Within the study of a defect (r2SCAN, against HSE06's band edges, with one trapped carrier's self-interaction removed), Na on Sr's site in Sr2HfO4 in P42/ncm is found to have a dopant formation energy ΔEf at EF = E_VBM + Eg/2 of -0.09 eV.
Within the study of a defect (r2SCAN, against HSE06's band edges), B incorporated on the Si sublattice (B_Si) in tetragonal BeZnSi₂As₄ in I4̄ is found to have a dopant formation energy ΔEf at EF = E_VBM + Eg/2 of 0.51 eV.